Computed values

r2SCAN run on Mo4Co3 in P6/mmm, vanadium substitutional on molybdenum (14-fold site), 6.25% V finished: electronic density of states near the Fermi level (within about 0.4 eV) = 0.996 states/eV per atom
LDA run on B2 iron monosilicide, vanadium substitutional on silicon, 1 in 16 (remark: doubtful: the average over energy may be far from the value at the Fermi level itself, and can even change the other way) finished: electronic density of states near the Fermi level (within about 0.4 eV) = 0.691 states/eV per atom